Simulation summary

DFT-r2SCAN predicts that A15 trivanadium silicide [Pm-3n] has an a of 4.678 Å. Experimentally, it has a = 4.723 Å (A15, with 0.4% Fe, Mn).